{"compound": "aqueous cleavage of the Si-O bond of SiF3-OB(OH)3⁻ (a cluster model of borosilicate glass) by HF with H3O⁺", "system": "microsolvated by 3 additional H2O, c(preassociated etchant) = 1 mol/L, associative path", "method": "LC-ωPBE-D3(BJ)/SMD//B3LYP-D4", "remark": "this method missed its lab check", "overall free-energy barrier ΔG‡ (25 °C, largest climb from the reactants or any earlier minimum) [kJ/mol]": 31.3, "log10(k_Eyring/s⁻¹) per bond at 25 °C with 1 mol/L pre-associated etchant": 7.3}
{"compound": "fragmentation of GeS into germanium and sulfur atoms in the vapor phase", "method": "B2GP-PLYP-D3(BJ)//ωB97X-D3(BJ)", "remark": "not checked against measurements; an atom's spin-orbit lowering may be too small", "ΔE_diss(0 K) [eV]": 5.61}
{"compound": "Al at the Σ17 (410)[001] symmetric tilt grain boundary in fcc Cu", "system": "substituting for Cu, 3.79 solute atoms per nm²", "method": "LAK + Landauer transport", "remark": "the same calculation in r2SCAN missed its lab check on pure metals' clean boundaries; may not be converged", "solute-induced increase in specific grain boundary resistance [fΩ m²]": 0.054, "Sharvin-corrected specific resistance [fΩ m²]": 0.187, "mean electron reflectivity [%]": 17.5, "Landauer conductance per unit cross-sectional area [×10¹⁵ S/m²]": 0.9352}
{"compound": "strontium-doped ZrO2 in the polar Pca2_1 phase, Sr on 9.38% of cation sites with compensating V_O on 4.69% of O sites", "system": "no applied stress, one SQS realization with cell contents Zr29Sr3O61", "method": "r2SCAN+rVV10", "average dynamical charge of Sr, Born (transverse) [e]": 2.61, "average dynamical charge of Zr, Born (transverse) [e]": 5.30, "average dynamical charge of O, Born (transverse) [e]": -2.65}
{"compound": "hexagonal SiC (4H, P6₃mc) containing 7.6×10²⁰ As atoms/cm³ in place of 1.56% of the Si atoms", "system": "charge-neutral periodic doping, quasicubic site bonded to 4 carbon atoms, cell fixed to the undoped r2SCAN lattice, dopant site symmetry 3m, no spin-orbit interaction", "method": "TASK on r2SCAN geometries", "remark": "the same calculation in HSE06 missed its lab check; another form is close in energy, and other methods may prefer it", "calculated Eg(doped) − Eg(undoped), taken between host-like band edges [eV]": -0.044}
{"compound": "isolated Ca⁰–As⁰ atom pair", "system": "lowest-energy electronic solution found, classical scattering integral over the repulsive part of the pair potential, energy as ECM", "method": "scalar-relativistic LDA", "remark": "not checked against measurements", "momentum transfer cross-section σmt at a collision energy of 100 eV [Å²]": 3.85, "momentum transfer cross-section σmt at a collision energy of 300 eV [Å²]": 2.28, "momentum transfer cross-section σmt at a collision energy of 1000 eV [Å²]": 1.12, "momentum transfer cross-section σmt at a collision energy of 3000 eV [Å²]": 0.555}
{"compound": "monoclinic ZrO2", "space_group": "P21/c", "system": "vacancy of O next to a vacancy of O, charge -1, spin 1/2, on the O site with 4 Zr at a mean 2.21 Å and the O site with 4 Zr at a mean 2.21 Å, about Ci symmetry, nucleus: Zr with 7 O at 2.05 to 2.28 Å, 4.07 Å from the atom with the most spin, mean of 2 alike", "method": "PBEsol on HSE06 geometries", "remark": "hardly checked against measurements for such a metal; the orbital term is left out, and may be large; the isotropic part lacks core polarization", "⁹¹Zr dipolar hyperfine term T (A∥ = a_iso + 2T) [MHz]": 0.12}
{"compound": "gaseous Ga(OiPr)2⁻", "system": "singlet, anion of: diisopropoxogallium", "method": "ωB97X-D3(BJ)", "Ga partial atomic charge (Hirshfeld) [e]": -0.03, "least positive Hirshfeld charge on one isopropoxo ligand [e]": -0.50, "most positive Hirshfeld charge on one isopropoxo ligand [e]": -0.47}
{"compound": "amorphous TiO2 with 4.1 OH per nm²", "system": "reaction MoCl5 → MoCl4* + Cl* (with one of the surface's O pulled off it and onto the Mo), 1.46 nm² cell", "method": "optB88-vdW//r2SCAN+rVV10", "remark": "not checked against measurements; one patch of a glass that a learned potential made; other bonds change too", "reaction energy from the separated reactants to the adsorbed products [eV]": -1.94}
{"compound": "an isolated pair of neutral Cu and Ta atoms", "system": "lowest electronic state found, the interaction energy over the bare nuclei's repulsion", "method": "scalar-relativistic r2SCAN", "remark": "not checked against measurements; lacks spin-orbit coupling, which matters here", "φ(r = 1.6 Å)": 0.000338, "φ(r = 1.8 Å)": 6.23e-05, "φ(r = 2 Å)": -7.91e-05, "φ(r = 2.2 Å)": -0.000148}
{"compound": "Ru(0001) with an adatom", "system": "reaction Ru* + 3 CO(g) → Ru(CO)3(g) at the added Ru atom (originally bonded to 3 Ru), 1.57 nm² cell", "method": "rev-vdW-DF2//r2SCAN+rVV10", "remark": "not checked against measurements; its electronic state is in doubt", "overall reaction energy, normalised to the number of atoms removed [eV]": -1.75}
{"compound": "monoclinic Ga2O3", "system": "(V_Ga + N_O) complex, charge +3, spin 1/2, on the Ga site with 4 O at a mean 1.84 Å and the O site with 3 Ga at a mean 1.91 Å, about Cs symmetry, nucleus: Ga with 4 O at 1.83 to 1.86 Å, 5.49 Å from the atom with the most spin", "method": "r2SCAN on HSE06 geometries", "e²qQ/h for ⁶⁹Ga [MHz]": 17.5, "net unpaired spin inside the atomic Voronoi polyhedron [electrons]": 0.001}